With r²SCAN, we obtain for Sc3AlN4 [C2/m] a hole mass (harmonic mean over directions) of 0.398 m_e.

With PBE+rVV10L, we obtain for PbSiN$_2$ [P3m1, trigonal] a hole mass (harmonic mean over directions) of 0.433 m_e.

With rVV10, we obtain for ordered GaTe$_{0.25}$Se$_{0.25}$S$_{0.5}$ [P3m1, trigonal] (remark: doubtful: the gap is so narrow that the bands may be inverted) a hole mass (harmonic mean over directions) of 0.261 m_e.

With GFN1-xTB (tight binding), we obtain for ordered MoS$_{1.5}$Se$_{0.25}$Te$_{0.25}$ [Pm, monoclinic] (+2.25% shear, axes [010] and [001]) (remark: doubtful: it relaxed to a cell whose proportions differ from the given one's by over 8%) a hole mass (harmonic mean over directions) of 1.193 m_e, an energy relative to the unstrained cell of 0.298 meV/atom and a shear stress of 0.229 GPa.